Computed values

r2SCAN+rVV10 run on In2Te3 (indium sesquitelluride) (space group No. 109) finished: effective mass of electrons in the (001) plane = 0.43 mₑ, electron effective mass along c = 0.45 mₑ; vs lab value: In2Te3 (F-43m): electron mass = 0.7 m_e (300 K); In2Te3 (α, cubic, F-43m): electron mass = 0.7 m_e
r2SCAN run on MgTiCo2 (space group No. 123) finished: interband part of Im ε(ω) at a photon energy of 0.5 eV = 13, interband part of Im ε(ω) at a photon energy of 0.75 eV = 14, interband part of Im ε(ω) at a photon energy of 1 eV = 20, interband part of Im ε(ω) at a photon energy of 1.25 eV = 26, interband part of Im ε(ω) at a photon energy of 1.5 eV = 30, interband part of Im ε(ω) at a photon energy of 2 eV = 24
r2SCAN run on MoFe3 (space group Fm-3m) finished: magnetic moment on the molybdenum atom = -0.52 μB
r2SCAN run on Ag12Te6Se (space group No. 148) finished: closest Ag–Se contact distance = 2.68 angstrom, closest Ag–Te contact distance = 2.84 angstrom
r2SCAN run on Li3Eu2NbN4 (space group C2/c) finished: electron density-of-states effective mass = 0.93 mₑ, effective density of states in the conduction band at 300 K = 2.2e+19 per cm³, energy distance to the next-lowest conduction band with the same spin orientation = 0.00 eV, ΔE from CBM to opposite-spin CBM = 0.32 eV, effective hole mass = 26 mₑ, hole density-of-states effective mass = 18 mₑ
r2SCAN+rVV10 run on C12H12ClFN2O3 (space group No. 2) finished: E(VB) − E(VB−1) = 0.00 eV
r2SCAN run on SrAg3Ga2 (space group No. 12) finished: ΔHf = -0.24 eV per atom
r2SCAN run on Ba2LaAu6 (space group No. 191) finished: spectral extent of optical hyperbolicity = 0.00 eV, mean imaginary part of the interband dielectric function from 800 to 2500 nm = 19
r2SCAN run on Zr2CrNiIr2Al2 (space group No. 115) finished: interband part of Im ε(ω) at a photon energy of 3 eV = 17, interband part of Im ε(ω) at a photon energy of 5 eV = 13
r2SCAN run on Nb12Sn3As (space group Pmmm) finished: unscreened intraband plasma energy = 2.81 eV, unscreened plasma energy (minimum over polarisation directions) = 2.74 eV, first (lowest) plasmon energy = 19.52 eV, solar absorptance αs (opaque) = 40 %, luminous transmittance of a 10 nm thick film = 17 %, spectral extent of optical hyperbolicity = 0.00 eV
r2SCAN+rVV10 run on GdDySe2I2 (space group No. 25) (remark: 4f levels left out) finished: calculated smallest direct gap = 2.54 eV, calculated energy gap including spin-orbit interaction = 2.16 eV
r2SCAN run on Ba2Ag4Sn3Bi (space group No. 115) finished: ΔHf = -0.41 eV per atom